Relaxed structures from a DFT study of these cases, among others:
- the reaction 1/2 Cl2(g) → Cl(surface) on initially bare Pd(100), after adsorbing 0.8 Cl per nm²
- the reaction Cl(g) → Cl(surface) on initially bare Pd(100), after adsorbing 0.8 Cl per nm²
- the reaction HCl(g) → Cl(surface) + 1/2 H2(g) on initially bare Pd(100), after adsorbing 0.8 Cl per nm²
- the removal of one surface atom as Pd(g) on initially bare Pd(100), after adsorbing 0.8 Cl per nm²
- the removal of one surface atom as Pd(g) on bare Pd(100)
- the reaction 1/2 Cl2(g) → Cl(surface) on initially bare Pd(100), after adsorbing 3.3 Cl per nm²
- the reaction Cl(g) → Cl(surface) on initially bare Pd(100), after adsorbing 3.3 Cl per nm²
- the reaction HCl(g) → Cl(surface) + 1/2 H2(g) on initially bare Pd(100), after adsorbing 3.3 Cl per nm²

They can include metastable forms and reference structures, such as a clean host or a free molecule. Learned potentials proposed many of the starting structures, and made any amorphous part.

The starting surface (Pd80, net moment 28.2 μB), relaxed in r2SCAN+rVV10 with the first 32 atoms held:
80
Lattice="11.0037 0 0 0 11.0037 0 0 0 27" pbc="T T F"
Pd 1.375 1.375 2
Pd 4.126 1.375 2
Pd 6.877 1.375 2
Pd 9.628 1.375 2
Pd 1.375 4.126 2
Pd 4.126 4.126 2
Pd 6.877 4.126 2
Pd 9.628 4.126 2
Pd 1.375 6.877 2
Pd 4.126 6.877 2
Pd 6.877 6.877 2
Pd 9.628 6.877 2
Pd 1.375 9.628 2
Pd 4.126 9.628 2
Pd 6.877 9.628 2
Pd 9.628 9.628 2
Pd 0 0 3.945
Pd 2.751 0 3.945
Pd 5.502 0 3.945
Pd 8.253 0 3.945
Pd 0 2.751 3.945
Pd 2.751 2.751 3.945
Pd 5.502 2.751 3.945
Pd 8.253 2.751 3.945
Pd 0 5.502 3.945
Pd 2.751 5.502 3.945
Pd 5.502 5.502 3.945
Pd 8.253 5.502 3.945
Pd 0 8.253 3.945
Pd 2.751 8.253 3.945
Pd 5.502 8.253 3.945
Pd 8.253 8.253 3.945
Pd 1.375 1.375 5.888
Pd 4.126 1.375 5.888
Pd 6.877 1.375 5.888
Pd 9.628 1.375 5.888
Pd 1.375 4.127 5.888
Pd 4.127 4.126 5.887
Pd 6.877 4.127 5.888
Pd 9.628 4.127 5.888
Pd 1.375 6.878 5.888
Pd 4.127 6.877 5.888
Pd 6.877 6.878 5.888
Pd 9.628 6.878 5.888
Pd 1.376 9.628 5.888
Pd 4.126 9.628 5.888
Pd 6.877 9.628 5.888
Pd 9.628 9.628 5.888
Pd 0 0 7.831
Pd 2.751 0 7.831
Pd 5.502 0 7.831
Pd 8.253 0 7.831
Pd 0 2.751 7.83
Pd 2.751 2.751 7.83
Pd 5.502 2.751 7.83
Pd 8.253 2.751 7.831
Pd 0 5.502 7.831
Pd 2.751 5.502 7.83
Pd 5.502 5.502 7.831
Pd 8.253 5.502 7.831
Pd 0 8.253 7.831
Pd 2.751 8.253 7.831
Pd 5.502 8.253 7.831
Pd 8.253 8.253 7.831
Pd 1.376 1.376 9.758
Pd 4.126 1.376 9.758
Pd 6.877 1.376 9.758
Pd 9.628 1.376 9.758
Pd 1.375 4.126 9.758
Pd 4.126 4.126 9.758
Pd 6.877 4.126 9.758
Pd 9.628 4.126 9.758
Pd 1.376 6.877 9.758
Pd 4.126 6.877 9.758
Pd 6.878 6.877 9.758
Pd 9.628 6.878 9.758
Pd 1.376 9.629 9.758
Pd 4.126 9.628 9.758
Pd 6.877 9.628 9.758
Pd 9.628 9.629 9.758

The surface at one coverage (ClPd80, net moment 28.1 μB), relaxed in r2SCAN+rVV10 with the first 32 atoms held:
81
Lattice="11.0037 0 0 0 11.0037 0 0 0 27" pbc="T T F"
Pd 1.375 1.375 2
Pd 4.126 1.375 2
Pd 6.877 1.375 2
Pd 9.628 1.375 2
Pd 1.375 4.126 2
Pd 4.126 4.126 2
Pd 6.877 4.126 2
Pd 9.628 4.126 2
Pd 1.375 6.877 2
Pd 4.126 6.877 2
Pd 6.877 6.877 2
Pd 9.628 6.877 2
Pd 1.375 9.628 2
Pd 4.126 9.628 2
Pd 6.877 9.628 2
Pd 9.628 9.628 2
Pd 0 0 3.945
Pd 2.751 0 3.945
Pd 5.502 0 3.945
Pd 8.253 0 3.945
Pd 0 2.751 3.945
Pd 2.751 2.751 3.945
Pd 5.502 2.751 3.945
Pd 8.253 2.751 3.945
Pd 0 5.502 3.945
Pd 2.751 5.502 3.945
Pd 5.502 5.502 3.945
Pd 8.253 5.502 3.945
Pd 0 8.253 3.945
Pd 2.751 8.253 3.945
Pd 5.502 8.253 3.945
Pd 8.253 8.253 3.945
Pd 1.378 1.38 5.886
Pd 4.127 1.375 5.888
Pd 6.877 1.375 5.888
Pd 9.626 1.38 5.886
Pd 1.375 4.127 5.891
Pd 4.122 4.124 5.886
Pd 6.882 4.124 5.886
Pd 9.629 4.127 5.891
Pd 1.375 6.877 5.891
Pd 4.122 6.88 5.886
Pd 6.882 6.88 5.886
Pd 9.629 6.877 5.891
Pd 1.378 9.624 5.886
Pd 4.127 9.628 5.888
Pd 6.877 9.629 5.888
Pd 9.626 9.624 5.886
Pd 0 0 7.814
Pd 2.742 0 7.829
Pd 5.502 0 7.823
Pd 8.262 0 7.829
Pd 2.761 2.74 7.85
Pd 8.242 2.741 7.85
Pd 0 2.753 7.829
Pd 5.502 2.76 7.829
Pd 0 5.502 7.833
Pd 2.749 5.502 7.829
Pd 5.502 5.502 7.814
Pd 8.255 5.502 7.829
Pd 5.502 8.244 7.829
Pd 0 8.251 7.829
Pd 2.761 8.263 7.85
Pd 8.242 8.263 7.85
Pd 1.353 1.373 9.76
Pd 4.084 1.418 9.782
Pd 6.92 1.418 9.782
Pd 9.651 1.374 9.76
Pd 1.373 4.129 9.761
Pd 4.128 4.149 9.76
Pd 6.875 4.149 9.76
Pd 9.631 4.129 9.761
Pd 1.373 6.875 9.761
Pd 4.128 6.855 9.76
Pd 6.875 6.855 9.76
Pd 9.631 6.875 9.761
Pd 1.353 9.63 9.76
Pd 4.084 9.585 9.783
Pd 6.92 9.585 9.783
Pd 9.651 9.63 9.76
Cl 5.502 -0.001 11.316

The surface at one coverage (Cl4Pd80, net moment 28.9 μB), relaxed in r2SCAN+rVV10 with the first 32 atoms held:
84
Lattice="11.0037 0 0 0 11.0037 0 0 0 27" pbc="T T F"
Pd 1.375 1.375 2
Pd 4.126 1.375 2
Pd 6.877 1.375 2
Pd 9.628 1.375 2
Pd 1.375 4.126 2
Pd 4.126 4.126 2
Pd 6.877 4.126 2
Pd 9.628 4.126 2
Pd 1.375 6.877 2
Pd 4.126 6.877 2
Pd 6.877 6.877 2
Pd 9.628 6.877 2
Pd 1.375 9.628 2
Pd 4.126 9.628 2
Pd 6.877 9.628 2
Pd 9.628 9.628 2
Pd 0 0 3.945
Pd 2.751 0 3.945
Pd 5.502 0 3.945
Pd 8.253 0 3.945
Pd 0 2.751 3.945
Pd 2.751 2.751 3.945
Pd 5.502 2.751 3.945
Pd 8.253 2.751 3.945
Pd 0 5.502 3.945
Pd 2.751 5.502 3.945
Pd 5.502 5.502 3.945
Pd 8.253 5.502 3.945
Pd 0 8.253 3.945
Pd 2.751 8.253 3.945
Pd 5.502 8.253 3.945
Pd 8.253 8.253 3.945
Pd 1.381 1.381 5.885
Pd 4.121 1.381 5.885
Pd 6.882 1.381 5.885
Pd 9.623 1.381 5.885
Pd 1.381 4.121 5.885
Pd 4.121 4.121 5.885
Pd 6.882 4.121 5.885
Pd 9.623 4.121 5.885
Pd 1.381 6.882 5.885
Pd 4.121 6.882 5.885
Pd 6.882 6.882 5.885
Pd 9.623 6.882 5.885
Pd 1.381 9.623 5.885
Pd 4.121 9.623 5.885
Pd 6.882 9.623 5.885
Pd 9.623 9.623 5.885
Pd 0 0 7.796
Pd 2.751 0 7.817
Pd 5.502 0 7.796
Pd 8.253 0 7.817
Pd 0 2.751 7.817
Pd 5.502 2.751 7.817
Pd 0 5.502 7.796
Pd 2.751 5.502 7.817
Pd 5.502 5.502 7.796
Pd 8.253 5.502 7.817
Pd 0 8.253 7.817
Pd 5.502 8.253 7.817
Pd 2.751 2.751 7.894
Pd 8.253 2.751 7.894
Pd 2.751 8.253 7.894
Pd 8.253 8.253 7.894
Pd 1.395 1.394 9.786
Pd 4.108 1.394 9.786
Pd 6.896 1.394 9.786
Pd 9.61 1.394 9.786
Pd 1.395 4.107 9.786
Pd 4.108 4.107 9.786
Pd 6.896 4.107 9.786
Pd 9.61 4.107 9.786
Pd 1.395 6.896 9.786
Pd 4.108 6.896 9.786
Pd 6.896 6.896 9.786
Pd 9.61 6.896 9.786
Pd 1.395 9.609 9.786
Pd 4.108 9.609 9.786
Pd 6.896 9.609 9.786
Pd 9.61 9.609 9.786
Cl 0 0 11.342
Cl 5.502 0 11.342
Cl 0 5.502 11.342
Cl 5.502 5.502 11.342

The surface at one coverage (Cl8Pd80, net moment 34.2 μB), relaxed in r2SCAN+rVV10 with the first 32 atoms held:
88
Lattice="11.0037 0 0 0 11.0037 0 0 0 27" pbc="T T F"
Pd 1.375 1.375 2
Pd 4.126 1.375 2
Pd 6.877 1.375 2
Pd 9.628 1.375 2
Pd 1.375 4.126 2
Pd 4.126 4.126 2
Pd 6.877 4.126 2
Pd 9.628 4.126 2
Pd 1.375 6.877 2
Pd 4.126 6.877 2
Pd 6.877 6.877 2
Pd 9.628 6.877 2
Pd 1.375 9.628 2
Pd 4.126 9.628 2
Pd 6.877 9.628 2
Pd 9.628 9.628 2
Pd 0 0 3.945
Pd 2.751 0 3.945
Pd 5.502 0 3.945
Pd 8.253 0 3.945
Pd 0 2.751 3.945
Pd 2.751 2.751 3.945
Pd 5.502 2.751 3.945
Pd 8.253 2.751 3.945
Pd 0 5.502 3.945
Pd 2.751 5.502 3.945
Pd 5.502 5.502 3.945
Pd 8.253 5.502 3.945
Pd 0 8.253 3.945
Pd 2.751 8.253 3.945
Pd 5.502 8.253 3.945
Pd 8.253 8.253 3.945
Pd 1.375 1.376 5.888
Pd 4.126 1.375 5.887
Pd 6.877 1.375 5.887
Pd 9.628 1.376 5.888
Pd 1.376 4.127 5.887
Pd 4.126 4.127 5.888
Pd 6.877 4.126 5.887
Pd 9.628 4.127 5.887
Pd 1.376 6.878 5.887
Pd 4.127 6.877 5.888
Pd 6.877 6.877 5.888
Pd 9.628 6.878 5.888
Pd 1.376 9.629 5.887
Pd 4.127 9.628 5.887
Pd 6.878 9.628 5.888
Pd 9.628 9.629 5.888
Pd 0 0.002 7.792
Pd 5.502 -0.001 7.792
Pd 2.751 2.752 7.792
Pd 8.253 2.751 7.792
Pd 0 5.503 7.791
Pd 5.502 5.502 7.792
Pd 2.752 8.253 7.792
Pd 8.253 8.253 7.792
Pd 2.751 0 7.881
Pd 8.253 0 7.882
Pd 5.502 2.75 7.881
Pd 0 2.753 7.882
Pd 2.752 5.503 7.882
Pd 8.253 5.502 7.882
Pd 0 8.254 7.881
Pd 5.503 8.253 7.883
Pd 1.375 1.378 9.793
Pd 4.125 1.375 9.792
Pd 6.877 1.375 9.793
Pd 9.629 1.377 9.794
Pd 1.376 4.129 9.793
Pd 4.127 4.127 9.793
Pd 6.876 4.125 9.794
Pd 9.627 4.128 9.792
Pd 1.376 6.879 9.793
Pd 4.128 6.878 9.794
Pd 6.879 6.877 9.793
Pd 9.629 6.879 9.793
Pd 1.376 9.63 9.792
Pd 4.127 9.629 9.793
Pd 6.879 9.628 9.794
Pd 9.629 9.63 9.793
Cl 8.251 0.003 11.448
Cl 0 2.76 11.448
Cl 2.752 5.507 11.448
Cl 8.252 5.502 11.45
Cl 0.001 8.261 11.45
Cl 5.509 8.253 11.447
Cl 2.749 0.003 11.45
Cl 5.497 2.751 11.451

The surface at one coverage (Cl12Pd80, net moment 35.3 μB), relaxed in r2SCAN+rVV10 with the first 32 atoms held:
92
Lattice="11.0037 0 0 0 11.0037 0 0 0 27" pbc="T T F"
Pd 1.375 1.375 2
Pd 4.126 1.375 2
Pd 6.877 1.375 2
Pd 9.628 1.375 2
Pd 1.375 4.126 2
Pd 4.126 4.126 2
Pd 6.877 4.126 2
Pd 9.628 4.126 2
Pd 1.375 6.877 2
Pd 4.126 6.877 2
Pd 6.877 6.877 2
Pd 9.628 6.877 2
Pd 1.375 9.628 2
Pd 4.126 9.628 2
Pd 6.877 9.628 2
Pd 9.628 9.628 2
Pd 0 0 3.945
Pd 2.751 0 3.945
Pd 5.502 0 3.945
Pd 8.253 0 3.945
Pd 0 2.751 3.945
Pd 2.751 2.751 3.945
Pd 5.502 2.751 3.945
Pd 8.253 2.751 3.945
Pd 0 5.502 3.945
Pd 2.751 5.502 3.945
Pd 5.502 5.502 3.945
Pd 8.253 5.502 3.945
Pd 0 8.253 3.945
Pd 2.751 8.253 3.945
Pd 5.502 8.253 3.945
Pd 8.253 8.253 3.945
Pd 1.368 1.374 5.885
Pd 4.134 1.374 5.885
Pd 6.87 1.374 5.885
Pd 9.636 1.374 5.885
Pd 1.368 4.128 5.885
Pd 4.134 4.128 5.885
Pd 6.87 4.128 5.885
Pd 9.636 4.128 5.885
Pd 1.383 6.876 5.885
Pd 4.119 6.876 5.885
Pd 6.885 6.876 5.885
Pd 9.621 6.876 5.885
Pd 1.383 9.629 5.885
Pd 4.119 9.629 5.885
Pd 6.885 9.629 5.885
Pd 9.621 9.629 5.885
Pd 2.751 0.027 7.841
Pd 8.253 0.027 7.841
Pd 2.751 2.751 7.796
Pd 8.253 2.751 7.796
Pd 0 5.529 7.841
Pd 2.751 5.475 7.841
Pd 5.502 5.529 7.841
Pd 8.253 5.475 7.841
Pd 0 8.253 7.796
Pd 5.502 8.253 7.796
Pd 0 10.977 7.841
Pd 5.502 10.977 7.841
Pd 0 2.751 7.865
Pd 5.502 2.751 7.865
Pd 2.751 8.253 7.865
Pd 8.253 8.253 7.865
Pd 1.371 1.366 9.804
Pd 4.131 1.366 9.804
Pd 6.872 1.366 9.804
Pd 9.633 1.366 9.804
Pd 1.371 4.136 9.804
Pd 4.131 4.136 9.804
Pd 6.873 4.136 9.804
Pd 9.633 4.136 9.804
Pd 1.38 6.867 9.804
Pd 4.122 6.867 9.804
Pd 6.882 6.867 9.804
Pd 9.623 6.867 9.804
Pd 1.38 9.638 9.804
Pd 4.122 9.638 9.804
Pd 6.882 9.638 9.804
Pd 9.623 9.638 9.804
Cl 0 2.752 11.39
Cl 5.502 2.752 11.39
Cl 2.751 8.253 11.39
Cl 8.253 8.253 11.39
Cl 2.751 0.912 11.704
Cl 8.253 0.912 11.704
Cl 2.751 4.591 11.704
Cl 8.253 4.59 11.704
Cl 0 6.414 11.704
Cl 5.502 6.414 11.704
Cl 0 10.092 11.704
Cl 5.502 10.092 11.704

The surface at one coverage (Cl16Pd80, net moment 29.1 μB), relaxed in r2SCAN+rVV10 with the first 32 atoms held:
96
Lattice="11.0037 0 0 0 11.0037 0 0 0 27" pbc="T T F"
Pd 1.375 1.375 2
Pd 4.126 1.375 2
Pd 6.877 1.375 2
Pd 9.628 1.375 2
Pd 1.375 4.126 2
Pd 4.126 4.126 2
Pd 6.877 4.126 2
Pd 9.628 4.126 2
Pd 1.375 6.877 2
Pd 4.126 6.877 2
Pd 6.877 6.877 2
Pd 9.628 6.877 2
Pd 1.375 9.628 2
Pd 4.126 9.628 2
Pd 6.877 9.628 2
Pd 9.628 9.628 2
Pd 0 0 3.945
Pd 2.751 0 3.945
Pd 5.502 0 3.945
Pd 8.253 0 3.945
Pd 0 2.751 3.945
Pd 2.751 2.751 3.945
Pd 5.502 2.751 3.945
Pd 8.253 2.751 3.945
Pd 0 5.502 3.945
Pd 2.751 5.502 3.945
Pd 5.502 5.502 3.945
Pd 8.253 5.502 3.945
Pd 0 8.253 3.945
Pd 2.751 8.253 3.945
Pd 5.502 8.253 3.945
Pd 8.253 8.253 3.945
Pd 1.36 1.365 5.888
Pd 4.117 1.388 5.879
Pd 6.886 1.369 5.893
Pd 9.627 1.38 5.884
Pd 1.371 4.111 5.909
Pd 4.114 4.135 5.867
Pd 6.873 4.112 5.887
Pd 9.636 4.121 5.887
Pd 1.371 6.872 5.887
Pd 4.12 6.884 5.865
Pd 6.884 6.885 5.87
Pd 9.645 6.865 5.881
Pd 1.379 9.626 5.883
Pd 4.12 9.634 5.883
Pd 6.897 9.634 5.878
Pd 9.642 9.64 5.89
Pd 5.508 0.015 7.812
Pd 2.709 2.765 7.848
Pd 5.521 2.77 7.812
Pd 2.761 5.518 7.803
Pd 5.501 5.515 7.796
Pd 8.243 5.497 7.796
Pd 8.319 8.23 7.816
Pd 0.04 8.284 7.827
Pd 5.541 8.251 7.783
Pd 2.738 10.978 7.829
Pd 8.298 10.987 7.847
Pd 10.97 2.706 7.851
Pd 8.266 2.756 7.869
Pd 0.013 5.481 7.862
Pd 2.729 8.272 7.852
Pd 0.018 10.975 7.874
Cl 4.163 1.763 9.724
Pd 9.601 6.912 9.743
Pd 1.337 1.276 9.825
Pd 1.34 4.134 9.797
Pd 9.563 4.094 9.834
Pd 6.8 4.186 9.756
Pd 4.108 4.3 9.839
Pd 1.385 6.924 9.774
Pd 4.214 6.888 9.764
Pd 6.932 6.868 9.79
Pd 9.723 1.316 9.927
Cl 4.721 9.521 9.864
Pd 9.793 9.591 9.925
Pd 7.139 9.474 9.951
Cl 7.281 0.886 10.065
Cl 1.317 10.161 11.025
Cl 10.837 5.654 11.386
Cl 2.858 7.414 11.725
Cl 1.647 2.786 11.835
Cl 7.816 3.837 11.896
Cl 6.598 6.923 12.083
Cl 9.246 8.846 12.15
Cl 4.376 4.545 12.17
Cl 9.804 1.35 12.317
Pd 3.107 9.612 12.453
Pd 3.717 2.469 12.833
Pd 7.044 9.021 12.885
Pd 7.645 1.784 12.983
Cl 2.892 0.519 13.723
Cl 4.909 9.037 13.829
Cl 5.654 2.306 14.068
Cl 7.636 10.835 14.195

The surface at one coverage (Cl24Pd80, net moment 26.2 μB), relaxed in r2SCAN+rVV10 with the first 32 atoms held:
104
Lattice="11.0037 0 0 0 11.0037 0 0 0 27" pbc="T T F"
Pd 1.375 1.375 2
Pd 4.126 1.375 2
Pd 6.877 1.375 2
Pd 9.628 1.375 2
Pd 1.375 4.126 2
Pd 4.126 4.126 2
Pd 6.877 4.126 2
Pd 9.628 4.126 2
Pd 1.375 6.877 2
Pd 4.126 6.877 2
Pd 6.877 6.877 2
Pd 9.628 6.877 2
Pd 1.375 9.628 2
Pd 4.126 9.628 2
Pd 6.877 9.628 2
Pd 9.628 9.628 2
Pd 0 0 3.945
Pd 2.751 0 3.945
Pd 5.502 0 3.945
Pd 8.253 0 3.945
Pd 0 2.751 3.945
Pd 2.751 2.751 3.945
Pd 5.502 2.751 3.945
Pd 8.253 2.751 3.945
Pd 0 5.502 3.945
Pd 2.751 5.502 3.945
Pd 5.502 5.502 3.945
Pd 8.253 5.502 3.945
Pd 0 8.253 3.945
Pd 2.751 8.253 3.945
Pd 5.502 8.253 3.945
Pd 8.253 8.253 3.945
Pd 1.374 1.354 5.885
Pd 4.132 1.358 5.893
Pd 6.877 1.385 5.879
Pd 9.606 1.369 5.895
Pd 1.366 4.105 5.867
Pd 4.116 4.143 5.907
Pd 6.867 4.125 5.861
Pd 9.631 4.123 5.91
Pd 1.384 6.883 5.889
Pd 4.133 6.886 5.866
Pd 6.889 6.9 5.878
Pd 9.631 6.873 5.864
Pd 1.381 9.633 5.864
Pd 4.133 9.609 5.896
Pd 9.624 9.638 5.883
Pd 6.885 9.654 5.881
Pd 5.474 0.035 7.834
Pd 2.722 2.721 7.818
Pd 8.21 2.742 7.826
Pd 10.982 2.68 7.845
Pd 5.467 2.771 7.832
Pd 2.772 5.461 7.832
Pd 5.469 5.509 7.812
Pd 8.242 5.521 7.807
Pd 10.957 5.478 7.826
Pd 0.075 8.265 7.798
Pd 8.255 8.252 7.825
Pd 10.984 10.987 7.841
Pd 8.271 0.039 7.903
Pd 2.788 8.19 7.855
Pd 5.5 8.286 7.851
Pd 2.718 10.988 7.851
Cl 1.387 6.36 9.593
Cl 6.414 6.775 9.647
Pd 9.591 4.076 9.678
Cl 9.794 8.703 9.73
Pd 1.332 1.293 9.784
Pd 4.052 1.377 9.83
Pd 4.088 4.037 9.803
Pd 6.798 4.161 9.813
Cl 3.098 9.599 9.782
Cl 6.633 10.109 9.773
Pd 6.877 1.577 9.925
Pd 1.356 3.901 9.902
Pd 9.736 10.919 10.268
Cl 9.341 2.086 10.997
Cl 9.531 5.903 11.27
Cl 3.903 5.561 11.641
Cl 5.387 1.513 11.973
Cl 1.599 0.521 12.111
Cl 6.921 4.293 12.234
Cl 0.925 8.164 12.225
Cl 1.131 3.84 12.348
Cl 9.412 10.385 12.635
Cl 6.657 7.449 13.209
Cl 4.661 9.76 13.155
Pd 8.831 5.07 13.29
Pd 6.778 2.441 13.604
Pd 2.924 4.733 13.562
Pd 10.075 8.374 13.612
Pd 1.786 9.721 13.679
Pd 1.653 2.09 13.814
Pd 4.514 7.647 14.08
Pd 6.754 9.574 14.124
Cl 10.445 6.241 14.481
Cl 4.607 5.504 14.914
Cl 6.674 0.673 15.091
Cl 8.109 3.728 15.077
Cl 2.476 8.041 15.124
Cl 2.291 0.388 15.229
Cl 8.629 8.928 15.326
Cl 1.883 3.742 15.401
